Calculations on B_Si in 4H-silicon carbide (Si(h) site, total magnetization 1 μ_B (q = 0) and 0 μ_B (q = -1)) with DD-r²SCAN (remark: from an extrapolated curve; such barriers missed their lab check, and real ones can be far lower) yield an E_b (Marcus), electron capture, q = 0 of 1.05 eV, a classical hole-capture energy barrier from the crossing of the configuration-coordinate curves, initial charge -1 of 0.02 eV and a Marcus activation energy for hole capture by the defect in charge state -1 of 0.05 eV.
With hybrid DFT (HSE06), we obtain for Sb on Si's site next to interstitial N in diamond cubic Si in Fd-3m (net spin 0 μB at charge +2 and 1 μB at charge +1) (remark: other motions may carry the capture; such barriers missed their lab check, and real ones can be far lower) an E_b (Marcus), electron capture, q = +2 of 1.26 eV.
With hybrid DFT (HSE06), we obtain for Mo on Hf's site in monoclinic HfO2 in P21/c (net spin 2 μB at charge 0 and 3 μB at charge -1) (remark: the host also self-traps holes; such barriers missed their lab check, and real ones can be far lower) a Marcus activation energy for hole capture by the defect in charge state -1 of 1.23 eV.
With HISS, we obtain for V_Si in α-quartz silica in P3₂21 (M_tot = 0 μ_B at q = 0, M_tot = 1 μ_B at q = -1, metastable state at q = 0) (remark: may be a broken-symmetry spin state; one charge is never the lowest (negative U); other motions may carry the capture; one vibration describes it poorly; the carrier changes its orbital on the way; such barriers missed their lab check, and real ones can be far lower) an E_b (Marcus), electron capture, q = 0 of 1.12 eV.
With HISS, we obtain for Si on N's site in wurtzite GaN in P63mc (net spin 2 μB at charge +1 and 1 μB at charge 0) (remark: one charge is never the lowest (negative U); the same atoms are lower as another defect; the carrier changes its orbital on the way; such barriers missed their lab check, and real ones can be far lower) an E_b (Marcus), electron capture, q = +1 of 1.57 eV and a Marcus activation energy for hole capture by the defect in charge state 0 of 0.35 eV.
With HISS, we obtain for Si_N in beta-silicon nitride (3-coordinate N site, mean N–Si bond length 1.73 Å, spin-only moments 0 μB (charge +1) and 1 μB (charge 0)) (remark: one charge is never the lowest (negative U); other motions may carry the capture; such barriers missed their lab check, and real ones can be far lower) a Marcus activation energy for hole capture by the defect in charge state 0 of 1.29 eV.